Computed values

bare m-WO₃(001), reaction NH3 → NH2* + H* (dissociative adsorption), 1.08 nm² simulation cell by r²SCAN+rVV10 (remark: the saddle may be that of another motion) → Bader charge of reacting W (TS) 3.15 e, Bader charge of reacting O (TS) -1.10 e, Bader charge of reacting N (TS) -1.17 e, Bader charge of reacting H (TS) 0.62 e